formula & symmetry & system & theory & result \\
\hline
Nb$_{5}$WMn$_{4}$ & P4/mmm & - & r2SCAN & density of states within about 0.2 eV of the Fermi level 0.521 states/eV per atom \\
Sr$_{2}$P & Fd-3m & (001) slab, 12.5 Å thick layer & r2SCAN+SOC & density of states within about 0.2 eV of the Fermi level 0.469 states/eV per atom \\
Ni3Cu & P4/mmm & (110) surface, 3.5 Å film & vdW-DF-cx & density of states within about 0.2 eV of the Fermi level 1.665 states/eV per atom; spin polarisation near the Fermi level -78.25 %; largest spin moment on one atom 0.732 μB \\
Hf$_{2}$ZnC & R-3m & (11-20) slab, 8.1 Å thick layer & SG4 & density of states within about 0.2 eV of the Fermi level 0.693 states/eV per atom \\
BaIr$_{2}$Sn$_{2}$ & Fddd & (010) slab, 8.6 Å thick layer & r2SCAN+D3(BJ) & density of states within about 0.2 eV of the Fermi level 0.550 states/eV per atom \\
Hf$_{2}$ZrC$_{3}$ & I4/mmm & - & rMS-RPBEl & density of states within about 0.2 eV of the Fermi level 0.133 states/eV per atom \\
Mn2Ga2Si & - & (0001) film, about 10 Å thick (on the ordered crystal's own axes), with Al for the outermost Ga & HSEsol & density of states within about 0.2 eV of the Fermi level 0.347 states/eV per atom; spin polarisation near the Fermi level -54.69 %; largest spin moment on one atom 3.661 μB \\
MnAl6Si2 & P-62m & - & LDA & density of states within about 0.2 eV of the Fermi level 0.337 states/eV per atom \\